First-principles data

Q: What does r2SCAN give for Hf5Zr3N2 [Ibam]?
A: The shear modulus is 44 GPa and the tensile modulus is 120 GPa.

Task: estimate the r2SCAN result for Sc₃Sb₂Te [I4/mmm, No. 139].
Answer: γ (most stable face and termination) 0.45 J m-2 and Φ (lowest-energy face, lowest-energy termination) 3.20 eV

Q: What does r2SCAN give for Al₃Ag₆Mg [P2₁/m, No. 11]?
A: The calculated density is 7.50 g/cc, the energy relative to competing phases is 28 meV/atom, the cohesive energy is 3.04 eV atom⁻¹ and the density of states at the Fermi level is 0.22 per eV per atom.

Q: What does HSE06 give for stillwellite-type PrGeBO₅ [P3₁, No. 144]?
A: The volume is 11.9 Å³/atom.

Task: estimate the r2SCAN result for a neutral missing carbon atom (v_C) in NbHfC₂ [R3m, No. 160] (C-rich).
Answer: formation energy -0.03 eV

Q: What does r2SCAN give for ZnFe₄ [I4/m, No. 87] (elements: metals)?
A: The formation energy E_f of the most favorable swap defect between two different elements is -0.19 eV.

Task: estimate the RPBE result for a BiSc₂Se(101̄0) slab [P6̄m2, No. 187].
Answer: adsorption energy of atomic hydrogen at the GGA-RPBE level -0.74 eV

Q: What does r2SCAN+rVV10 give for the (112̄) surface of N₆S₅ (pentasulfur hexanitride) [C2/c, No. 15]?
A: The surface energy per unit area is 0.18 J m-2.

Q: What does HSE06 give for Rb2HgSnTe4 [I-42m]?
A: The computed electronic band gap is 1.41 eV.

Task: estimate the r2SCAN+U result for KV3Si2O9 [P63/mmc].
Answer: shear modulus 64 GPa and tensile modulus 162 GPa

Task: estimate the r2SCAN+rVV10 result for BiPb₃In [P2₁/m, No. 11].
Answer: B0 43 GPa

Task: estimate the PBEsol result for NiHf₄Ge₄ [Pnma, No. 62].
Answer: enthalpy of formation -0.68 eV atom⁻¹

Q: What does r2SCAN+U give for Cu16In7ZrO32 [C2] (remark: the magnetic order is undecided)?
A: The magnetic moment per atom is 0.16 Bohr magnetons per atom.

Q: What does r2SCAN give for Ga₅Rh₃Ho₂ [Ibam, No. 72] (remark: 4f moments left out)?
A: The magnetic moment per atom is 0.00 Bohr magnetons per atom.

Q: What does RPBE give for the (101) surface of KPb4Se5 [C2/m] (remark: relaxed again to a volume 10% larger than its try's)?
A: The adsorption energy of atomic hydrogen at the GGA-RPBE level is -0.42 eV.

Q: What does r2SCAN give for the oxygen interstitial (Oᵢ) in AlZr₄C₃ [P6₃/mmc, No. 194]?
A: The binding energy Eb of one inserted O atom is 4.73 eV, the ΔV_rel(O_i) is 6.8 Å³ and the change in total magnetization of the cell upon insertion of one O atom is 0.00 Bohr magnetons.